{"compound": "BaAl2O(BO3)2", "space_group": "No. 155", "method": "r²SCAN", "ΔHf [eV/atom]": -3.07}
{"compound": "CoSn15Te16", "space_group": "No. 1", "method": "r²SCAN+rVV10", "ΔHf [eV/atom]": -0.24}
{"compound": "Ti3Se2S4", "space_group": "No. 156", "method": "r²SCAN+D4", "ΔHf [eV/atom]": -1.45}
{"compound": "WNiB", "space_group": "No. 62", "method": "r²SCAN", "ΔHf [eV/atom]": -0.37}
{"compound": "TiNbS4", "space_group": "No. 12", "method": "optB86b-vdW", "ΔHf [eV/atom]": -1.25}
{"compound": "BaPd3In2", "space_group": "No. 191", "method": "r²SCAN", "ΔHf [eV/atom]": -0.69}
{"compound": "TiRu7O16", "space_group": "Immm", "method": "r²SCAN", "ΔHf [eV/atom]": -1.44}
{"compound": "Tl2Pd3S4", "space_group": "Fmmm", "method": "r²SCAN+rVV10", "ΔHf [eV/atom]": -0.44}
{"compound": "Cs4Ca3F10", "space_group": "No. 139", "method": "r²SCAN", "ΔHf [eV/atom]": -3.64}
{"compound": "t-zirconia", "lab value": "ZrO2 (phase not stated): formation enthalpy = -1080 kJ/mol (298 K)", "method": "HSE06", "ΔHf [eV/atom]": -3.57}
{"compound": "6H-BaTcO3", "method": "r²SCAN", "ΔHf [eV/atom]": -2.42}
{"compound": "Fe3TiO8", "space_group": "No. 71", "method": "r²SCAN", "ΔHf [eV/atom]": -1.86}